Computed values

cubic LiScPtIn (F-43m) was studied in r²SCAN, where its 3d-projected electron count per Sc site in the occupied bands equals 1.8, its occupied Sc 3d band center relative to the Fermi level equals -1.95 eV, its 5d-projected electron count per Pt site in the occupied bands equals 9.0, its occupied Pt 5d band center relative to the Fermi level equals -3.36 eV, its 5s-projected electron count per In site in the occupied bands equals 1.2 and its occupied In 5s band center relative to the Fermi level equals -6.01 eV. Within r²SCAN+rVV10, monoclinic Mg<sub>2</sub>Cd<sub>2</sub>TeSe<sub>3</sub> (C2) is found to have an effective electron mass at 18° to the ab-plane normal of 0.17 m_0, a m<sub>e</sub>* along b of 0.18 m_0 and an electron effective mass at 18° from the a axis of 0.18 m_0. Within r²SCAN+U, rhombohedral Cs<sub>2</sub>KVF<sub>6</sub> (R-3m) is found to have a VB1–VB2 splitting in the spin channel of the VBM of 0.00 eV. hexagonal Cs<sub>2</sub>SnGe<sub>3</sub>O<sub>9</sub> (P6<sub>3</sub>/m) was studied in r²SCAN, where its 11 component of the elastic stiffness tensor in Voigt notation equals 121 GPa, its 12 component of the elastic stiffness tensor in Voigt notation equals 34.4 GPa, its 13 component of the elastic stiffness tensor in Voigt notation equals 50.3 GPa, its 33 component of the elastic stiffness tensor in Voigt notation equals 154 GPa and its 44 component of the elastic stiffness tensor in Voigt notation equals 36.5 GPa. Within r²SCAN+rVV10 shifted to the HSE06 gap, C8H7NO2S (P21/c) is found to have a static index of refraction (electronic only) of 1.76, an electronic part of the relative permittivity (ε<sub>el</sub>) of 3.11, a refractive index n (λ = 589 nm) of 1.81, a static electronic birefringence of 0.188, a Δn at 589 nm of 0.225 and a constringence of 22. Co2MnAl (Fm-3m) was studied in r²SCAN, where its density of states at the Fermi level equals 0.41 per eV per atom. Within r²SCAN, tetragonal SrRu<sub>2</sub>As<sub>2</sub> (I4/mmm) is found to have a plasma frequency of 3.44 eV, a Fermi-surface rms average of v<sub>F</sub> of 5.27 ×10⁵ m/s, a ρ<sub>0</sub> × λ of 23.0 ×10⁻¹⁶ Ω m², a min. plasma freq. of 3.29 eV, an ω<sub>p</sub>,max of 3.52 eV and a figure of merit ρλ along the optimal transport axis of 22.6 ×10⁻¹⁶ Ω m². CsAg2MoCl8 (P-1) was studied in r²SCAN+U+rVV10, where its V/N equals 26 Å³ per atom. hexagonal Zr<sub>3</sub>MnGa<sub>3</sub>Ge<sub>2</sub> (P-62m) was studied in r²SCAN, where its net magnetization equals 0.0 μB per atom. Within r²SCAN+U+rVV10, orthorhombic Rb<sub>2</sub>LiMnCl<sub>5</sub> (Cmc2<sub>1</sub>) is found to have an unsigned quadrupole coupling constant (QCC) of Mn of 14.8 MHz and a max. NQR freq. (Mn) of 4.17 MHz. Within r²SCAN, Hf12Al3Sn (P4/mmm) is found to have a bandgap calculated with spin–orbit coupling (SOC) of 0.00 eV. tetragonal Ba<sub>2</sub>Pd<sub>4</sub>AgSn<sub>3</sub> (P-4m2) was studied in r²SCAN, where its Ba 5d PDOS at E<sub>F</sub> (states/eV/Ba atom) equals 0.56, its Pd 4d PDOS at E<sub>F</sub> (states/eV/Pd atom) equals 0.26, its Ag 4d PDOS at E<sub>F</sub> (states/eV/Ag atom) equals 0.055, its Sn 5s PDOS at E<sub>F</sub> (states/eV/Sn atom) equals 0.050 and its Sn 5p PDOS at E<sub>F</sub> (states/eV/Sn atom) equals 0.80.